DFT results

compound & space group & theory & result \\
\hline
CsCo$_2$P$_2$ & I4/mmm & r2SCAN meta-GGA & magnitude of the Co quadrupole coupling constant 19.6 MHz; highest NQR transition frequency for Co 4.19 MHz; electric field gradient (EFG) V$_{zz}$ at phosphorus nuclei -1.91 ×10²¹ V/m²; phosphorus electric field gradient (EFG) asymmetry parameter 0.00 \\
CoAu2InO6 & C2/c & r²SCAN+U & magnitude of the In quadrupole coupling constant 320 MHz; highest NQR transition frequency for In 52.9 MHz \\
Ti$_6$RuAs$_2$ & P-62m & r2SCAN meta-GGA & magnitude of the As quadrupole coupling constant 10.5 MHz; highest NQR transition frequency for As 5.23 MHz \\
BaCa$_2$Si$_6$ & Immm & r2SCAN meta-GGA & magnitude of the Ca quadrupole coupling constant 0.761 MHz; highest NQR transition frequency for Ca 0.160 MHz \\
SrNiGa$_4$ & Cmcm & r2SCAN meta-GGA & magnitude of the Ni quadrupole coupling constant 5.21 MHz; highest NQR transition frequency for Ni 2.66 MHz \\
GdVOSe$_2$ & C2/m & r2SCAN meta-GGA & magnitude of the O quadrupole coupling constant 1.35 MHz; highest NQR transition frequency for O 0.384 MHz \\
sodium zirconium phosphate & R-3c & r2SCAN meta-GGA & magnitude of the Zr quadrupole coupling constant 5.38 MHz; highest NQR transition frequency for Zr 1.61 MHz; electric field gradient (EFG) V$_{zz}$ at phosphorus nuclei 0.54 ×10²¹ V/m²; phosphorus electric field gradient (EFG) asymmetry parameter 0.00 \\
Nb$_2$Co$_2$Au & P4/mbm & r2SCAN meta-GGA & magnitude of the Co quadrupole coupling constant 47.4 MHz; highest NQR transition frequency for Co 10.2 MHz \\
RbKThBr$_6$ & P-31c & r²SCAN+rVV10 & magnitude of the K quadrupole coupling constant 0.900 MHz; highest NQR transition frequency for K 0.450 MHz; electric field gradient (EFG) V$_{zz}$ at thorium nuclei 2.14 ×10²¹ V/m²; thorium electric field gradient (EFG) asymmetry parameter 0.00; magnitude of the Th quadrupole coupling constant 161 MHz; highest NQR transition frequency for Th 48.4 MHz \\
HfZrSn4 & Amm2 & r2SCAN meta-GGA & magnitude of the Zr quadrupole coupling constant 1.64 MHz; highest NQR transition frequency for Zr 0.442 MHz \\
LaMg2Al10 & Fmmm & r2SCAN meta-GGA & magnitude of the Mg quadrupole coupling constant 1.44 MHz; highest NQR transition frequency for Mg 0.408 MHz \\
CeMnAl$_2$ & Cmcm & r2SCAN meta-GGA & magnitude of the Al quadrupole coupling constant 3.56 MHz; highest NQR transition frequency for Al 1.06 MHz \\
KHIBr & Pm & r²SCAN+rVV10 & magnitude of the H quadrupole coupling constant 0.074 MHz; highest NQR transition frequency for H 0.056 MHz; electric field gradient (EFG) V$_{zz}$ at iodine nuclei 16.1 ×10²¹ V/m²; iodine electric field gradient (EFG) asymmetry parameter 0.10; magnitude of the I quadrupole coupling constant 267 MHz; highest NQR transition frequency for I 79.9 MHz \\
Cu2InAlSe2S2 & P1 & r2SCAN meta-GGA & magnitude of the Al quadrupole coupling constant 1.62 MHz; highest NQR transition frequency for Al 0.451 MHz \\
K$_2$NiZr$_2$F$_{12}$·6H$_2$O & P2$_1$/c & r²SCAN+U & magnitude of the Ni quadrupole coupling constant 6.54 MHz; highest NQR transition frequency for Ni 3.62 MHz; electric field gradient (EFG) V$_{zz}$ at zirconium nuclei 5.97 ×10²¹ V/m²; zirconium electric field gradient (EFG) asymmetry parameter 0.84; magnitude of the Zr quadrupole coupling constant 25.4 MHz; highest NQR transition frequency for Zr 6.89 MHz \\
strontium magnesium molybdate & I4/m & r2SCAN meta-GGA & magnitude of the Mg quadrupole coupling constant 0.454 MHz; highest NQR transition frequency for Mg 0.136 MHz; electric field gradient (EFG) V$_{zz}$ at molybdenum nuclei 1.00 ×10²¹ V/m²; molybdenum electric field gradient (EFG) asymmetry parameter 0.00; magnitude of the Mo quadrupole coupling constant 0.534 MHz; highest NQR transition frequency for Mo 0.160 MHz \\